Formula	Symmetry	System	Method	Remark	Result
hexagonal MoSeTe	#186	2D slab, thickness 1 layer	LDA	doubtful	electron affinity χ 4.43 eV
SnGe3S2Te2	Pm	Sb substituting for Ge (next to 1 S), 1 in 12	HSE	doubtful: it includes the strain energy of another functional's geometry	substitutional energy 0.83 eV
Be2Zn3SSe4	I-4m2	-	HISS	-	calculated lowest direct bandgap 3.452 eV; harmonic mean of the directional hole effective masses 0.389 m_e
orthorhombic SrMg4Zn	#51	neutral Zn vacancy (V_Zn), periodic cell with 48 atoms	r²SCAN	-	average outward movement of the atoms coordinating the defect site -0.016 Å; maximum host-atom displacement 0.240 Å
trigonal InGa14Al9N15P9	#157	-	GGA-PBEsol	-	density of states N(E) averaged over approximately EF ± 0.4 eV 0.083 states/eV per atom
monoclinic Sn3GeS3Se5	#6	Ta replacing Sn (Ta_Sn) (next to 2 S and 4 Se), 1 in every 6 substituted	GGA-PBEsol	doubtful	total spin moment ms of the cell 0.419 μB; maximum spin magnetic moment on a single atom 0.197 μB
rhombohedral MgMn2F6(0001) surface	#148	5.1 Å thick film	PBEsol+DMFT	-	largest paramagnetic-state d-shell local moment at long times 4.919 μB; largest instantaneous d-shell magnetic moment 4.927 μB
tetragonal TiMo5Al2	#115	neutral Ti antisite on the Al site (Ti_Al), 32-site supercell, all Δμ = 0 relative to the elemental phases	PET-OMat-S (machine-learned potential)	-	defect formation energy 0.93 eV
monoclinic Ni2Cu(110) surface	#15	10.7 Å thick film	r²SCAN	-	density of states N(E) averaged over approximately EF ± 0.2 eV 1.069 states/eV per atom; spin polarization P close to the Fermi level -71.11 %; maximum spin magnetic moment on a single atom 0.855 μB
monoclinic ZrTi3V2Si6	#6	neutral Zr antisite on the vanadium site (Zr_V) (next to 8 Si, 2 Ti and 2 V), periodic cell with 24 atoms	GGA-PBEsol	-	density of states N(E) averaged over approximately EF ± 0.4 eV 0.623 states/eV per atom
hexagonal TiPtSi	#186	-	HSE	-	density of states N(E) averaged over approximately EF ± 0.4 eV 0.246 states/eV per atom
InAlSbAs	P3m1	(11-20) surface, 4.3 Å film	GGA-PBEsol	-	E_vac − E_VBM 5.37 eV
monoclinic K2RuBr6	#12	neutral Br vacancy (V_Br) (2-fold site), periodic cell with 36 atoms	HSE	-	calculated energy of the lowest unoccupied state relative to the highest occupied state 0.420 eV; total spin moment ms of the cell 7 μB; maximum spin magnetic moment on a single atom 1.624 μB
SrGe	-	slab model of the (001) surface, around 10 Å in thickness	HSE	doubtful: this k-mesh is coarse for a metal	vacuum work function 3.06 eV
Mo4Cr	I4/m	-	GGA-PBEsol	-	frequency of the lowest Γ-point optical mode (negative values denote imaginary frequencies) 170.0 cm^-1
monoclinic Ni3Sb2As2(010) surface	#14	12.7 Å thick film	BEEF-vdW	-	density of states N(E) averaged over approximately EF ± 0.2 eV 0.609 states/eV per atom
tetragonal Fe3Al	#139	-	SevenNet-0 (machine-learned potential)	-	V/N 11.8 A^3/atom
rhombohedral Sc4Pt2Ag	#166	-	r²SCAN	-	V/N 20.1 A^3/atom
AgCu8Se6	R-3	Te substituting for Se, 1 in 12	HSE	doubtful: the cells may differ in a second way, such as a distortion that only some of them made, so their differences needn't come from the stated change	substitutional energy 0.00 eV
Co2Cu5	C2/m	(001) surface, 7.6 Å film	HSE12s	doubtful: the cells may be in different spin or electronic states, so their differences needn't come from the stated change	density of states N(E) averaged over approximately EF ± 0.2 eV 0.253 states/eV per atom; spin polarization P close to the Fermi level -7.15 %; maximum spin magnetic moment on a single atom 2.471 μB
trigonal CsInBiH(11-20) surface	#156	4.8 Å thick film	MVS	-	electron affinity χ 2.26 eV
cubic W4Ta7Mo5	#215	-	GGA-PBEsol	-	589 nm reflectivity 51.87 %
cubic LaYAl2	#225	Zn replacing Al (Zn_Al), 1 in every 16 substituted	PET-OMat-S (machine-learned potential)	-	substitutional energy 0.02 eV
orthorhombic Mn2PdAu3	#65	-	PBEsol+DMFT	-	largest paramagnetic-state d-shell local moment at long times 3.976 μB; largest instantaneous d-shell magnetic moment 4.050 μB
Sc3In2Al	P4/mmm	Ge substituting for In, 1 in 8	rVV10	doubtful: it includes the strain energy of another functional's geometry	substitutional energy -0.09 eV
tetragonal Ca2PdNi3As4	#115	Au replacing Pd (Au_Pd), 1 in every 4 substituted	AM05	doubtful: it includes the strain energy of another functional's geometry	substitutional energy 0.76 eV
trigonal Ga2Al6N7P	#156	-	GGA-PBEsol	-	elastic tensor component C33 307.7 GPa; elastic tensor component C44 71.05 GPa; VRH Poisson's ratio 0.285; estimated Vickers hardness (empirical correlation) 12.96 GPa
hexagonal Y7Rh3	#186	-	rMS-RPBEl	-	density of states N(E) averaged over approximately EF ± 0.4 eV 1.062 states/eV per atom
1T-SnSe2	#164	Ir replacing Sn (Ir_Sn), 1 in every 9 substituted	rVV10	-	substitutional energy -0.27 eV
rhombohedral IrRhCoNi	#160	-	HSE	-	net magnetization 1.14 μ_B/atom
MgMnBi2S4Cl2	C2/m	(010) surface, 5.7 Å film	GGA-PBEsol	not the ground state	net magnetization 0.43 μ_B/atom
rhombohedral NiO2	#166	2D slab, 2 monolayers	r²SCAN+D3(BJ)	-	electron band mass 0.90 m_e